First-principles data

formula; symmetry; theory; remark; result
RbPbPS4; P212121, #19; r2SCAN + spin-orbit coupling; -; "energy separation of the spin-split valence bands 10 meV; CB spin splitting 0.00 meV; spin-splitting parameter α of the conduction band 0.15 eV Å"
CrRh2Pt8; C2/m, #12; r2SCAN meta-GGA; -; "Fermi-level DOS projected onto Cr 3d orbitals (per eV per Cr atom) 1.23; Fermi-level DOS projected onto Rh 4d orbitals (per eV per Rh atom) 1.55; Fermi-level DOS projected onto Pt 5d orbitals (per eV per Pt atom) 1.00"
Na3NdTm2Se6; C2/m; r2SCAN+rVV10; -; "b-axis hole effective mass 0.60 m₀; hole mass along the a-axis 0.60 m₀; out-of-plane hole effective mass (⊥ ab) 2.4 m₀"
Pt8B2P; C2/m; r2SCAN meta-GGA; metallic, and in good metals electrons carry most of the heat; "bulk/shear modulus ratio 3.79; longitudinal sound velocity 3.93 km/s; transverse elastic wave velocity vt 1.74 km/s; vm 1.96 km/s; TD 241 K; minimum phonon thermal conductivity 0.70 W m-1 K-1"
Rb4CoO4; P42/nmc, #137; r2SCAN+U; -; calculated band gap Eg 2.18 eV
Rh4PtGa5; P4/mmm, #123; r2SCAN meta-GGA; -; "Drude plasma frequency 4.63 eV; rms band velocity at the Fermi level 5.67 ×10⁵ m/s; resistivity–mean free path product (ρλ) 15.3 ×10⁻¹⁶ Ω m²; lowest Drude plasma frequency 4.42 eV; maximum Drude plasma frequency 5.04 eV; product of bulk resistivity and mean free path (ρ0λ) along the optimal axis 14.2 ×10⁻¹⁶ Ω m²"
Rb3Li2UBr9; P-3m1, #164; r2SCAN+U; -; "valence band effective density of states Nv at 300 K 5.6e+19 cm^-3; energy offset ΔE to the next same-spin valence band 0.07 eV; separation of the valence-band edges of the two spin channels 0.16 eV"
La8CoAg2; C2/m; r2SCAN meta-GGA; -; incompressibility 29 GPa